DFT results

Q: What does DFT-r2SCAN give for Lu2PdAg [P4/mmm] (+1.5% uniaxial strain along [110])?
A: The total energy per atom referenced to zero strain is 1.517 meV per atom and the stress along the uniaxial loading direction (positive for tension) is 1.561 GPa.

Q: What does MACE-MPA-0 (machine-learned potential) give for CN2Si [Pmn21] (under biaxial strain of +3% in the (001) plane)?
A: The total energy per atom referenced to zero strain is 20.83 meV per atom and the mean in-plane stress (negative in compression) is 11.62 GPa.

Q: What does DFT-r2SCAN give for Be2Hg4Se5Te [Cm] (under biaxial strain of -4.5% in the (001) plane)?
A: The total energy per atom referenced to zero strain is 35.41 meV per atom and the mean in-plane stress (negative in compression) is -4.995 GPa.

Task: estimate the r2SCAN+D3(BJ)-ATM result for LaHfNbO6 [P-31c] (+0.5% biaxial strain in the (0001) plane).
Answer: total energy per atom referenced to zero strain 0.665 meV per atom and mean in-plane stress (negative in compression) 1.495 GPa

Q: What does Stillinger-Weber (force field) give for 4H-SZn (ε_[0001] = +1.6%, uniaxial)?
A: The total energy per atom referenced to zero strain is 0.989 meV per atom and the stress along the uniaxial loading direction (positive for tension) is 1.003 GPa.

Task: estimate the vdW-DF-cx result for HfPt2Se8Sn [P2/m] (ε_[100] = -2.4%, uniaxial).
Answer: total energy per atom referenced to zero strain 3.677 meV per atom and stress along the uniaxial loading direction (positive for tension) -2.118 GPa

Task: estimate the PET-OMAD-S (machine-learned potential) result for Ca4SSe3 [Cmmm] (under biaxial strain of -1.2% in the (001) plane).
Answer: total energy per atom referenced to zero strain 2.459 meV per atom and mean in-plane stress (negative in compression) -1.350 GPa

Task: estimate the DFT (LDA) result for rhombohedral Sb2Te3 [R-3m] ([1-100], [11-20] shear strain component = +3.6%).
Answer: total energy per atom referenced to zero strain 3.853 meV per atom and σ_shear 1.110 GPa

Task: estimate the DFT-PBEsol result for AlInN2 [P3m1] (under biaxial strain of +1% in the (11-20) plane).
Answer: total energy per atom referenced to zero strain 2.486 meV per atom and mean in-plane stress (negative in compression) 3.135 GPa

Task: estimate the DFT-PBEsol result for C6Si5Sn [P3m1] (under biaxial strain of -1.6% in the (0001) plane).
Answer: total energy per atom referenced to zero strain 9.785 meV per atom and mean in-plane stress (negative in compression) -8.899 GPa

Q: What does DFT-PBEsol give for rock salt AgCl (ε_[111] = +0.8%, uniaxial)?
A: The total energy per atom referenced to zero strain is 0.056 meV per atom and the stress along the uniaxial loading direction (positive for tension) is 0.112 GPa.

Q: What does r2SCAN+D4 give for CdSeTe4Zn4 [R3m] (under biaxial strain of +2.4% in the (10-10) plane)?
A: The total energy per atom referenced to zero strain is 8.972 meV per atom and the mean in-plane stress (negative in compression) is 2.080 GPa.

Q: What does DFT-r2SCAN give for Ag5Sn [P-62m] (under biaxial strain of -2% in the (0001) plane) (remark: doubtful)?
A: The total energy per atom referenced to zero strain is 8.694 meV per atom.

Task: estimate the rev-vdW-DF2 result for BiLi2Rb4Sb [Amm2] (ε_[001] = +3%, uniaxial).
Answer: total energy per atom referenced to zero strain 1.845 meV per atom and stress along the uniaxial loading direction (positive for tension) 0.476 GPa

Task: estimate the DFT-PBEsol result for MgO2Zn [Cmmm] (under biaxial strain of +0.5% in the (001) plane).
Answer: total energy per atom referenced to zero strain 0.093 meV per atom and mean in-plane stress (negative in compression) 0.644 GPa

Task: estimate the vdW-DF-cx result for AlIn2N4Sc [R-3m] ((0001) biaxial strain, ε_∥ = +3.6%, ε_⊥ = 0).
Answer: total energy per atom referenced to zero strain 41.43 meV per atom and mean in-plane stress (negative in compression) 14.79 GPa

Q: What does PET-OMat-S+D3(BJ) (machine-learned potential) give for ZnIn2SnN4 [I-4] (+6.75% shear strain between [100] and [001])?
A: The total energy per atom referenced to zero strain is 18.32 meV per atom and the σ_shear is 5.902 GPa.

Q: What does SOGGA give for Al3P2Sb [I-4m2] (+2% biaxial strain in the (001) plane, other dimensions held)?
A: The total energy per atom referenced to zero strain is 9.105 meV per atom and the mean in-plane stress (negative in compression) is 3.108 GPa.

Q: What does MACE-MPA-0 (machine-learned potential) give for Hg3MgTe5Zn [R3m] (ε_[11-20] = +2.4%, uniaxial)?
A: The total energy per atom referenced to zero strain is 2.397 meV per atom and the stress along the uniaxial loading direction (positive for tension) is 0.910 GPa.

Q: What does GFN1-xTB (tight binding) give for SSe5Zr3 [P3m1] ((0001) biaxial strain, ε_∥ = +2%, ε_⊥ = 0) (remark: doubtful: it relaxed to a cell whose proportions differ from the given one's by over 8%)?
A: The total energy per atom referenced to zero strain is 6.799 meV per atom and the mean in-plane stress (negative in compression) is 2.180 GPa.

Task: estimate the r2SCAN+rVV10 result for S3TeW2 [P3m1] (ε_[11-20] = +2%, uniaxial).
Answer: total energy per atom referenced to zero strain 4.977 meV per atom and stress along the uniaxial loading direction (positive for tension) 3.949 GPa

Task: estimate the r2SCAN+SOC result for Cu5NiPt2 [I4/mmm] (under biaxial strain of +1% in the (100) plane).
Answer: total energy per atom referenced to zero strain 2.300 meV per atom and mean in-plane stress (negative in compression) 3.042 GPa

Q: What does PET-MAD-S 1.6 (machine-learned potential) give for Cd3STe4Zn2 [Cm] (under biaxial strain of -1.2% in the (010) plane)?
A: The total energy per atom referenced to zero strain is 1.997 meV per atom and the mean in-plane stress (negative in compression) is -0.900 GPa.

Task: estimate the r2SCAN+SOC result for Ga2Se2Te [I41md] (ε_[001] = +0.5%, uniaxial).
Answer: total energy per atom referenced to zero strain 0.093 meV per atom and stress along the uniaxial loading direction (positive for tension) 0.204 GPa